- Na2Li2HfO4 in C2/m: SevenNet-l3i5+D3(BJ) (machine-learned potential) compression modulus 75 GPa
- Ni2MoW in P4/mmm, Nb-for-W substitution, 1 in 8: DFT-r2SCAN DOS within ~0.4 eV of EF 0.894 states/eV per atom